Task: estimate the r2SCAN meta-GGA result for K₃Y₃Sb₄ (I4̄3d).
Answer: magnetization M 0.0 μB per atom

Task: estimate the r2SCAN+rVV10 result for Hg₆B₈O₁₅ (Cmcm).
Answer: magnetization M 0.0 μB per atom